Calculated properties

Within AM05, AgGaSSe (P1) (P1 ordered phase, 67% dissimilar pairs) (remark: doubtful: it includes the strain energy of another functional's geometry) is found to have an energy relative to the I212121 order of -1.552 meV/atom.

Within PBEsol, ordered Si0.5Ge0.5 (Cm) is found to have an energy relative to the I212121 order of 2.308 meV/atom.